Simulation summary

| Formula | Space group | System | Theory | Remark | Result |
|---|---|---|---|---|---|
| HgZn5Se3Te3 | Cm | Se_{Te}⁰ center (site 2 of 3), 36-atom cell | r2SCAN meta-GGA | - | mean outward shift of the defect site's first shell of neighbours -0.132 Å; largest shift of a host atom 0.143 Å |
| LaAg2Al3 | P6/mmm | Al_{i}⁰ center, 36-atom cell, from the pure elements | r2SCAN meta-GGA | - | defect formation energy 1.92 eV |
| GST-124 | R3m | Sb-site vanadium (site 2 of 2), 1 in 8 | DFT-LDA | - | largest spin moment on one atom 2.054 μB |
| HNiOCl | P63mc | - | r2SCAN+rVV10 | - | net moment 0.50 μB per atom |
| In5SnSb3Te | P1 | Sb_{In}⁰ center (site 4 of 5), 30-atom cell, from the pure elements | r2SCAN meta-GGA | - | defect formation energy 1.25 eV |
| Ti7VCN7 | R3m | As substituting for N (site 5 of 7), 14.3% As | r2SCAN meta-GGA | - | density of states within about 0.4 eV of the Fermi level 0.487 states/eV per atom |
| Ta2W (0001) | P-3m1 | 8.5 Å film | optB88-vdW | - | work function 4.07 eV |
| Sr5Ga9 | R-3m | K substituting for Sr (16-fold site), 1 in 10 | vdW-DF-C09 | doubtful: it includes the strain energy of another functional's geometry | substitution energy 1.22 eV |